Calculated properties

compound	symmetry	system	theory	remark	result
aqueous-phase Si–H bond breaking induced by F⁻ in the Si(SiH3)3–H cluster representing Si	-	cluster-continuum, 1 added explicit waters, etchant at 1 M, addition–elimination via an adduct	ωB97M-V/SMD//B3LYP-D4	this method missed its lab check; the change with temperature is unreliable; with so few waters the barrier may be far off	largest free energy barrier at 80 °C measured from the reactants or any preceding minimum 78.1 kJ mol⁻¹; per-bond log10 TST rate (rate in s⁻¹) for 1 M etchant at T = 80 °C 1.3
Ge(100)-(2×1), with one OH and one H on each dimer, and every OH on the same side of the row	-	surface Ge atom (bonded to O and 2 Ge, and to F of the adsorbate; 1.7 Å below the adsorbate-free surface's top heavy atom) beside reacted XeF2 (split into Xe (with no bond to the surface) and 2 × F (on Ge)), coverage 0.78 per nm²	r2SCAN ΔSCF on r2SCAN+rVV10 geometries	its lab check passed, but had no case like this; a 3p hole stands in for the 3d one; other products may be lower	Ge 3d5/2 binding energy (referenced to the vacuum level of the adsorbate-free surface, calibrated to one measured line) 35.17 eV; Ge 3d5/2 core-level shift with respect to the substrate line 1.32 eV; Ge 3d5/2 BE shift from the substrate line (initial-state part only) 0.71 eV; final-state contribution to the Ge 3d5/2 core-level shift relative to the substrate peak 0.61 eV
an Al vacancy near the interface of Si3N4 on the polar faces of Al0.25Ga0.75N	-	5.8 Å into the Al0.25Ga0.75N from interface 1, the metal face, (0001), of Al0.25Ga0.75N against Si3N4, at a site bonded to 4 N	r2SCAN meta-GGA	one site in one model; shallow levels aren't counted; the defect moves or rebonds away from this site	energetically favoured charge state with EF at the top of the Al0.25Ga0.75N valence band 3 e; favored charge state under n-type-limit conditions, EF = EC of Al0.25Ga0.75N -3 e
amorphous In-Ga mixed oxide with a molar In-to-Ga ratio of 3:1	-	Ga atom (bonded to 5 O at 1.88 to 1.99 Å), defect-free, melt-quenched sample 8	r2SCAN meta-GGA	such values missed their lab check; a learned potential made the glass; the sign means little, as η is near 1	C_Q(⁷¹Ga) 14.1 MHz; asymmetry parameter η of the electric field gradient tensor 0.94
reaction Co(iPr-amd)2* → Co(iPr-amd)* + iPr-amd* on Co/Si-terminated CoSi(100) precovered with 10.2 H per nm²	-	1.56 nm² cell, iPr-amd: N,N'-diisopropylacetamidinate	rev-vdW-DF2	this method missed its lab check on clean surfaces' barriers; close to its periodic image, so may depend on the cell's size; only an estimate, as no saddle converged	forward barrier Ea,fwd, referenced to the adsorbed reactant 0.17 eV
reaction Ni(Me-amd)2* → Ni(Me-amd)* + Me-amd* on Ni/Si-terminated NiSi(111) precovered with 5.2 Cl per nm²	-	1.54 nm² cell, Me-amd: N,N'-dimethylacetamidinate	harmonic transition-state theory on RPBE//rev-vdW-DF2	the saddle has no imaginary mode on a rigid slab; the surface itself rearranges; the layer rearranges into a higher form than its reference, and a lower one may exist; the search may have missed a lower arrangement of the layer; may be too fast, as any rise to the separated fragments isn't counted	log10 of the reactive sticking coefficient at 300 °C, neglecting site blocking by the layer -7.5
zinc-blende GaAs	F-43m	Cl on As's site, net spin 0 μB at charge +2 and 1 μB at charge +1	r2SCAN meta-GGA	one charge is never the lowest (negative U); one charge would lose its carrier to a band; such values missed their lab check	ΔE_rel at q = +2, initial geometry q = +1 0.45 eV; Huang–Rhys factor in charge state +2, starting from the geometry of charge state +1 30; 1D effective phonon energy ħΩ, charge +2, +2/+1 CCD 15 meV; 1D effective phonon energy ħΩ, charge +1, +2/+1 CCD 11 meV; PL FWHM (0 K, hole capture, initial charge +1) 0.21 eV
Si(001)–SiO2 interface	-	Si atom (bonded to 3 Si at 2.34 to 2.39 Å; 0.0 Å from the defect's centre; 0.8 Å into the Si from the interface) at a Si dangling bond (backed by three Si, a centre of the Pb family) (charge -1; 0.8 Å into the Si from the interface) in a stack	r2SCAN ΔSCF on HSE06 geometries	atoms' shifts narrowly missed their lab check; one small model of the interface; the frozen core made Si's shifts 12% too large in test molecules	Si 2p BE shift (zero at the mean line inside defect-free Si) -1.25 eV
amorphous Ga2O3	-	O atom (bonded to 3 Ga at 1.86 to 1.96 Å), defect-free, melt-quenched sample 7	HSE06 on r2SCAN geometries	such values missed their lab check; a learned potential made the glass	¹⁷O QCC (C_Q) 5.23 MHz
bare C54-TiSi2(001)	-	W atom (bonded to 5 Cl, and to 2 Si and 2 Ti of the surface) of intact adsorbed WCl5, coverage 0.64 per nm²	r2SCAN on r2SCAN+rVV10 geometries	the thin slab distorts; the surface is metastable, as it has a lower form; at best metastable, as a reacted form is lower	Bader atomic charge q(W) in the electronic ground state 1.22 e; Bader charge of W with the core hole (hole charge included) 0.72 e; ground-state local spin moment of W 0.76 Bohr magnetons; W local spin moment in the core-ionized state -0.03 Bohr magnetons; change in adsorbate Bader electron population from the ground state to the core-hole state (overestimates electron transfer) 1.31
Te at the Σ3 (111)[1-10] symmetric tilt grain boundary in fcc Cu	-	one solute atom per 0.66 nm²	r2SCAN meta-GGA	not checked against measurements	surface binding energy of the solute relative to a substitutional site in bulk Cu, negative for binding, for the site inherited from the cleaved boundary -2.68 eV
clean α-Al2O3(0001) surface	-	top Al atom (originally bonded to 3 O) carrying 3 Cl and 1 TMEDA (the surface has 3 H on its O atoms; TMEDA = tetramethylethylenediamine), 1.37 nm² slab cell	r2SCAN+rVV10	a state may be metastable	outward atomic displacement of Al 2.32 Å; minimum Al-surface bond length 1.77 Å; number of surface bonds retained by the Al atom 1
reaction Ru(Me-amd)2(CO)2* → Ru(CH3NC(CH3)NCH2)(Me-amd)(CO)2* + H* on Al-terminated RuAl(100) precovered with 2.5 CH3 per nm²	-	1.61 nm² cell, Me-amd: N,N'-dimethylacetamidinate	rev-vdW-DF2	this method missed its lab check on clean surfaces' barriers; the barrier may be far too high, as the path may not begin at the reactant's lowest pose; any barrier to entering the layer is left out	transition-state level on the energy profile, with the gas-phase reactant as zero -1.15 eV
bare MgO(100)	-	ordered monolayer of the amine C4H11N (R-NH2 → RNH2*, R = butyl), 4.55 molecules per nm², 2 per cell	r2SCAN+rVV10 on rev-vdW-DF2 geometries	this kind of calculation missed its lab check; such changes were mostly too negative	vacuum level shift ΔE_vac on coating, excluding band bending -1.54 eV
additional manganese atom in the amorphous Si2N2O matrix	-	charge q = 0, average of all cells	r2SCAN+rVV10 on r2SCAN geometries	not checked against measurements; a learned potential made the glass; charge or spin leaves the guest in some cells; an electronic state is unsure; the guest binds to a flaw of the glass in some cells; the glass settles at the lowest site, which raises the barrier	activation barrier for moving 10 Å from the ground-state site 3.01 eV
cubic dysprosium(III) oxide	-	platinum-on-dysprosium substitution, substitutional on Wyckoff letter d (multiplicity 24), surrounded by 6 oxygen atoms averaging 2.28 Å away	r2SCAN with HSE06 band edges	spin-orbit coupling matters here, and is left out; less sure for a partly filled d or f shell; the carriers may be the host's own; a charge may not be stable; the host's gap may be too narrow	ε(3+/2+) − Ev 0.43 eV; Ec − ε(3+/2+) 5.02 eV
Si(100)-(2×1), with one I on each dimer atom	-	etch step (*Si)2(*SiI)SiI + NH3(g) → (*Si)2(*SiI)Si(NH2) + HI(g) (NH3 replacing I), 1.18 nm² cell	HSE06-D3(BJ)//r2SCAN+rVV10 with a CCSD(T) cluster correction	r2SCAN+rVV10 missed its lab check on barriers; a higher saddle may lie on the way; includes the strain of a crowded layer	activation barrier relative to the adsorbed reactants 0.80 eV; barrier height relative to the separated reactants 0.67 eV; backward barrier from a reaction intermediate 0.74 eV
Cu(hfac)(vtms) adsorbed on Al-terminated θ-CuAl2(001) precovered with 1.6 CH3CH(CH2)CH3 per nm²	-	1.83 nm² cell, hfac: hexafluoroacetylacetonate, vtms: vinyltrimethylsilane, SiC5H12	rev-vdW-DF2	the layer has a lower arrangement that the search missed	shortest adsorbate-to-substrate Cu–Al bond distance 2.43 Å; shortest adsorbate-to-substrate O–Al bond distance 1.80 Å; shortest adsorbate-to-substrate C–Al bond distance 2.18 Å; length of the longest Cu-C bond within the adsorbed species 2.10 Å; longest C–C bond in the adsorbed species 1.53 Å; length of the longest C-Si bond within the adsorbed species 1.89 Å
gaseous Ru(CO)2(tBu-dad)	-	name: dicarbonyl(1,4-di-tert-butyl-1,4-diazabutadiene)ruthenium	binary-encounter-Bethe (BEB) theory on G0W0 levels//ωB97X-D3(BJ)	not checked against measurements; a ground state's spin is unsure	Maxwell-averaged electron ionisation rate coefficient ⟨σv⟩ at Te = 2 eV 2e-15 m³/s; Maxwell-averaged electron ionisation rate coefficient ⟨σv⟩ at Te = 3 eV 1.2e-14 m³/s; Maxwell-averaged electron ionisation rate coefficient ⟨σv⟩ at Te = 5 eV 6.6e-14 m³/s; Maxwell-averaged electron ionisation rate coefficient ⟨σv⟩ at Te = 10 eV 3.2e-13 m³/s
one Ti atom on free-standing monolayer 1T-ZrS2 with two S vacancies, one in each face and as close as they can be	-	-	RPBE on r2SCAN+rVV10 geometries	not checked against measurements; the empty opening is metastable; assumes that the spin changes freely	penetration barrier through the sheet from the landing site 1.30 eV
H at an interstitial site in amorphous Sn-Zn oxide (Sn:Zn = 1:2 at. ratio)	-	154-atom supercell, sample 5, EF at the CBM, referenced to ½H2	r2SCAN meta-GGA	a learned potential made the glass; not checked against measurements; includes a lasting rearrangement of the glass	defect formation energy at the lowest-energy site (q = -1, OH beside two trapped electrons) -0.64 eV
an O vacancy near the interface of amorphous Hf0.5Zr0.5O2 on amorphous SiO2	-	1.2 Å into the amorphous Hf0.5Zr0.5O2 from interface 1, total charge 0, reaction: the O vacancy + H2 → 2 H on its cations	r2SCAN+rVV10 + transition-state theory with a kT/h prefactor	one path at one site in one model; the H2 is bound to the site; not checked against measurements	log10 of the backward rate constant in s⁻¹, including ZPE correction, at 125 °C -9.9; log10 of the backward rate constant in s⁻¹, including ZPE correction, at 400 °C -0.3
tantalum silicide (TaSi2)	P6222, no. 180	H interstitial defect (H_i), p(H2) = 1 bar, compound formation neglected	PBEsol on rescaled r2SCAN geometries	not checked against measurements	log₁₀ solubility of H (H/host atomic ratio) at 100 °C -14.6; log₁₀ solubility of H (H/host atomic ratio) at 400 °C -9.7; log₁₀ solubility of H (H/host atomic ratio) at 800 °C -7.5
pristine Ir(111) slab	-	band of the torsion of CH3 bonded to N (mixed with the skeletal bend at Ir bonded to 9 Ir and N; skeletal bend at N bonded to two C and two Ir; one mode per cell) at the reacting site after the step SiMe3* → SiMe2* + Me* (earlier: SiMe3(NMe2) dissociates at its bond to NMe2), 1.0 nm² per periodic cell	rev-vdW-DF2	such values missed their lab check in r2SCAN+rVV10; the product may have lower forms	harmonic vibrational wavenumber ν̃ 326 cm^-1
silicon and cerium co-doped tetragonal-phase Hf0.5Zr0.5O2 (P42/nmc), at 3.12% and 3.12% of cation sites, respectively	-	zero pressure, one Hf15Zr15SiCeO64 SQS	DFT-LDA	not checked against measurements; the tetragonal cell is distorted, and is tetragonal only on average	minimum pseudocubic lattice parameter 5.028 Å; second-longest pseudocubic lattice parameter 5.031 Å; long-axis lattice parameter of the pseudocubic cell 5.141 Å
amorphous mixed oxide of indium, gallium and zinc in the atomic proportions 1:4:1	-	O atom (bonded to 1 In, 1 Ga and 1 Zn; 3.13 Å from the defect) at an O vacancy holding two H (charge +2; as one H on metal and a hydroxyl; the missing O was bonded to 1 In, 1 Ga and 1 Zn; nearest metals Ga at 2.1 Å, Zn at 2.2 Å, In at 2.7 Å, Ga at 2.8 Å and Zn at 3.1 Å)	HSE06 on r2SCAN geometries	such values missed their lab check; a learned potential made the glass	¹⁷O QCC (C_Q) 5.83 MHz
zinc blende SiC	-	Si-site Zn (Zn_Si), M_tot = 1 μ_B at q = -1, M_tot = 0 μ_B at q = -2	DD-r2SCAN	such values missed their lab check	ΔE_rel at q = -1, initial geometry q = -2 0.36 eV; Huang–Rhys factor in charge state -1, starting from the geometry of charge state -2 6.8; 1D effective phonon energy ħΩ, charge -1, -1/-2 CCD 45 meV; ΔE_rel at q = -2, initial geometry q = -1 0.43 eV; Huang–Rhys factor in charge state -2, starting from the geometry of charge state -1 7.3; 1D effective phonon energy ħΩ, charge -2, -1/-2 CCD 53 meV
RuO2	P42/mnm	rutile-type structure, in shear on (001) along [010], other stresses relaxed	RPBE	the same calculation in r2SCAN missed its lab check	ideal shear strength (first maximum of the true stress) 32.6 GPa
amorphous Al2O3 layer on a bixbyite-structured In2O3(001) substrate	-	O atom (bonded to 2 Al at 1.83 to 1.85 Å and 2 In at 2.26 to 2.34 Å; 4.0 Å from the defect's centre; at the interface) at an O vacancy with 2 N in place of 2 O beside it (charge +4; 0.9 Å into the amorphous Al2O3 from the interface) in a stack	HSE06 hybrid DFT	one small model of the interface; includes a wider rearrangement of the stack; atoms move off their sites	q_O (IAO, ground state) -0.87 e
additional palladium atom in the amorphous Ru46W28N26 matrix	-	initial guess: largest voids, structure relaxed, mean across sites	r2SCAN meta-GGA	this method missed its lab check; a learned potential made the glass; the glass settled further at some sites; single hops understate the barrier to diffusion	Em of the easiest single hop 1.47 eV; transition-state solution energy for the easiest hop, relative to bulk palladium 1.95 eV
ordered GeSe0.75S0.25	P-1, no. 2	Ge-site Pd (Pd_Ge), ordered alloy, 2i site coordinated by 1 S and 2 Se, average bond length 2.53 Å, elemental reservoirs	HSE06 hybrid DFT	a hybrid suits this metal reservoir poorly; not checked against measurements	defect formation energy at mid-gap 0.18 eV; thermodynamically stable charge state at EF = E_VBM + Eg/2 -1 e; charge-state 0 formation energy (EF at the VB maximum) 0.35 eV; charge-state -1 formation energy (EF at the VB maximum) 0.92 eV; charge-state -2 formation energy (EF at the VB maximum) 1.76 eV
CHCCHO on the (100) surface of rhodium	-	-	detailed balance with unit sticking on rev-vdW-DF2	this method missed its lab check on binding energies	log10(k_des/s⁻¹) at 200 °C -23.4; log10(k_des/s⁻¹) at 300 °C -15.9; log10(k_des/s⁻¹) at 400 °C -10.7